With r²SCAN, we obtain for the (110) surface plane of Hf4O5 (hafnium oxide) (I4/m, no. 87) a surface energy σ of 0.2 J/m2.

Calculations on the (0001) surface plane of Ta5Nb4Cd3P6S6 (P-62m, no. 189) with r²SCAN yield a surface energy σ of 0.3 J/m2.